According to LAK on r2SCAN geometries, an O atom (bonded to 1 In and 2 Ga; 3.95 Å from the defect) at an O vacancy (charge 0; the missing O was bonded to 1 In and 2 Zn; nearest metals Zn at 1.7 Å, Zn at 1.7 Å, In at 2.5 Å, Ga at 3.6 Å and Zn at 3.6 Å) in InGaZnO4 (amorphous, quench rate = 270 K/ps) (remark: such values missed their lab check; a learned potential made the glass) has a ¹⁷O C_Q of 3.57 MHz.
According to LAK on r2SCAN geometries, an O atom (bonded to 3 Ga; 3.29 Å from the defect) at an O vacancy (charge +2; the missing O was bonded to 2 Ga; nearest metals Ga at 2.4 Å, Ga at 2.7 Å, Ga at 3.0 Å, Ga at 3.3 Å and Ga at 3.5 Å) in Ga2O3 in the amorphous phase (remark: such values missed their lab check; a learned potential made the glass) has a ¹⁷O C_Q of 5.37 MHz.